When the Σ75 (7-51)[11-2] symmetric tilt grain boundary in rock-salt ZrN is calculated with r2SCAN (remark: not checked against measurements), the grain boundary energy is 2.146 J/m² and the excess volume per area is 0.73 Å.

When the Σ51 (551)[1-10] symmetric tilt grain boundary in fluorite CoSi2 is calculated with RPBE (remark: not checked against measurements; may include another fault beside the boundary; a lower structure may exist; may depend on the cell's size), the grain boundary energy is 0.805 J/m².

When the Σ19 (331)[1-10] symmetric tilt grain boundary in fluorite NiSi2 is calculated with PBEsol (remark: not checked against measurements), the grain boundary energy is 0.634 J/m².

When the Σ55 (9-52)[11-2] symmetric tilt grain boundary in bcc Mo is calculated with r2SCAN (remark: this method missed its lab check), the grain boundary energy is 2.218 J/m² and the excess volume per area is 0.28 Å.

When the asymmetric 24.2° tilt grain boundary about [0001], (8 -9 1 0)/(2 -1 -1 0) in hcp Ru is calculated with r2SCAN (remark: not checked against measurements), the grain boundary energy is 2.04 J/m².

When the Σ9 (111)/(-1-15)[1-10] asymmetric tilt grain boundary in CsCl-type NiAl is calculated with r2SCAN (remark: not checked against measurements), the grain boundary energy is 1.088 J/m² and the excess volume per area is 0.34 Å.

When the NiSi (013) twin boundary (MnP type) is calculated with r2SCAN (remark: not checked against measurements), the grain boundary energy is 0.45 J/m² and the excess volume per area is 0.26 Å.

When the Σ21 (4-21)[11-2] symmetric tilt grain boundary in fcc Au is calculated with r2SCAN (remark: this method missed its lab check), the grain boundary energy is 0.375 J/m² and the excess volume per area is 0.32 Å.

When the (-312) twin boundary in β-Ga2O3 is calculated with r2SCAN (remark: not checked against measurements; a lower structure may exist), the grain boundary energy is 1.380 J/m² and the excess volume per area is 0.42 Å.

When the (21-34) TB in hcp-Zr is calculated with r2SCAN (remark: this method missed its lab check; may depend on the cell's size), the grain boundary energy is 0.66 J/m² and the excess volume per area is 0.06 Å.

When the Σ21 (111) twist grain boundary in diamond-cubic Ge is calculated with HSE06 (remark: not checked against measurements), the grain boundary energy is 0.517 J/m².

We ran RPBE on the Σ5 (210)[001] symmetric tilt grain boundary in C11b WSi2 (remark: not checked against measurements) and found that its grain boundary energy is 1.521 J/m².

We ran PBEsol on the Σ53 (6-41)[11-2] symmetric tilt grain boundary in fcc Ir (remark: the same calculation in r2SCAN missed its lab check) and found that its grain boundary energy is 1.974 J/m².

We ran RPBE on the asymmetric 43.2° grain boundary (5 -8 4)/(-10 -2 1) (Σ35) in L12 Al3Li (remark: not checked against measurements) and found that its grain boundary energy is 0.55 J/m².

When the Σ3 (22-1)/(001)[1-10] asymmetric tilt grain boundary in fcc Ag is calculated with PBEsol (remark: the same calculation in r2SCAN missed its lab check), the grain boundary energy is 0.441 J/m².

We ran RPBE on the Σ17 (530)[001] symmetric tilt grain boundary in fcc Cu (remark: the same calculation in r2SCAN missed its lab check) and found that its grain boundary energy is 0.748 J/m².

We ran PBEsol on the asymmetric 48.9° grain boundary (1 -4 0)/(-10 -2 7) (Σ51) in CsCl-type RhAl (remark: not checked against measurements) and found that its grain boundary energy is 1.8 J/m².

When the Σ5 (310)[001] symmetric tilt grain boundary in diamond-cubic Si is calculated with RPA (remark: not checked against measurements; a coarse k-mesh), the grain boundary energy is 0.451 J/m².

When the asymmetric 35.4° grain boundary (1 -4 1)/(-11 -4 5) (Σ27) in fluorite AuAl2 is calculated with r2SCAN (remark: not checked against measurements), the grain boundary energy is 1.07 J/m².

When the Σ39 (752)[-111] symmetric tilt grain boundary in fcc Al is calculated with r2SCAN (remark: this method missed its lab check), the grain boundary energy is 0.665 J/m² and the excess volume per area is 0.42 Å.

When the (43-74) twin boundary in WC-type TaN is calculated with PBEsol (remark: not checked against measurements; a lower structure may exist), the grain boundary energy is 3.338 J/m².

When the asymmetric (5 -1 2)/(2 -1 -1) GB (θ = 56°) in TiSi with the FeB structure is calculated with PBEsol (remark: not checked against measurements; a lower structure may exist), the grain boundary energy is 1.58 J/m².

When the Σ13 (320)[001] symmetric tilt grain boundary in L12 Al3Sc is calculated with RPBE (remark: not checked against measurements; a lower structure may exist), the grain boundary energy is 0.792 J/m².

We ran RPBE on the Σ55 (756)[11-2] symmetric tilt grain boundary in bcc Nb (remark: the same calculation in r2SCAN missed its lab check) and found that its grain boundary energy is 1.182 J/m².